formula, symmetry, system, functional, remark, result
La2Zr2O5Te2, I4/mmm, "(101) surface, 4.1 Å film", hybrid DFT (HSE06), -, ionization energy 4.45 eV
PH4I, P4/nmm, "nanosheet, 2 layers", TASK, -, ionization energy 6.99 eV
ZrSr2O4, Pbam, "(010) face, 10.2 Å film", DFT (PBEsol), -, surface energy 1.16 J/m2
MnNb3S6, P6322, "Cd_Mn, 1 in 4", DFT (r2SCAN), -, density of states within about 0.4 eV of the Fermi level 0.352 states/eV per atom; spin polarisation near the Fermi level 38.49 %; net spin moment of the cell 12.51 μB; largest spin moment on one atom 4.245 μB
K2RbSbBr6, R3, "Cl_Br (site 2 of 2), 1 in 18", DFT-LDA, doubtful: it includes the strain energy of another functional's geometry, substitution energy -0.15 eV
VCo2Ni, R-3m, -, DFT (r2SCAN), doubtful, net moment 0.29 μB/atom
FeMnBaAs2, I-4m2, "(100) face, 5.9 Å film", DFT (r2SCAN), -, work function 3.28 eV
Al6PAsSb4, P1, "neutral P_i, 48-atom cell", LAK, -, net spin moment of the cell 1 μB; largest spin moment on one atom 0.305 μB
Ga4Al2P5As, P1, -, r2SCAN+D3(BJ)-ATM, -, energy of formation -0.57 eV/atom
Ge6SSe4Te, P3m1, -, hybrid DFT (HSE06), -, lattice constant a 3.942 Å; lattice constant c 20.85 Å
GaKH2, Cmcm, "(001) face, 18.0 Å film", HISS, -, ionization energy 2.80 eV
NiCo4Nb, F-43m, "W_Nb, 1 in 4", AM05, doubtful: it includes the strain energy of another functional's geometry, substitution energy 0.86 eV
NaMnSi2O6, C2/c, -, r2SCAN+rVV10, -, energy of formation -2.72 eV/atom
Ru3NbTa2GeSi2, Amm2, -, LAK, doubtful: it includes the strain energy of another functional's geometry, energy of mixing from Ta3Ru3GeSi2 and Nb3Ru3GeSi2 in the P-62m structure -0.353 meV/atom
HfTa2N, P4/nmm, "(100) surface, 9.8 Å film", DFT (PBEsol), -, density of states within about 0.2 eV of the Fermi level 0.712 states/eV per atom
NaGeSb, P63mc, "(10-10) surface, 10.4 Å film", DFT (r2SCAN), doubtful: it includes the strain energy of another functional's geometry, surface energy 0.73 J/m2